Simulation summary

YSeF (C2/m) was studied in r2SCAN meta-GGA, where its electron effective mass m* equals 0.72 m_0. zinc-blende GeC was studied in DFT (PBEsol), where its electron effective mass m* equals 0.32 m_0. Within DFT (PBEsol), Cu2Rb2SSe (Amm2) is found to have an electron effective mass m* of 0.36 m_0. Within TASK, PtGeSe (P213) (remark: doubtful) is found to have an electron effective mass m* of 1.30 m_0. SrAsH (R3m) was studied in GLLB-SC, where its electron effective mass m* equals 0.41 m_0. Sn2Ir2SeS (P-1) (4 + 4 superlattice) was studied in DFT (PBEsol), where its electron effective mass m* equals 2.13 m_0. Within mBEEF, Ag2InGaO4 (P2/c) (2 + 2 superlattice) is found to have an electron effective mass m* of 0.32 m_0. Within GLLB-SC, CaBaSeTe (P21/m) (remark: doubtful) is found to have an electron effective mass m* of 0.40 m_0.